DFT results

Calculations on Zr₃Ti₃GaBiSb (P6̄, #174) with TM (remark: doubtful: it includes the strain energy of another functional's geometry) yield a mixing enthalpy with respect to P6̄2m Zr₃Ti₃GaSb₂ and P6̄2m Zr₃Ti₃GaBi₂ of 1.177 meV/atom.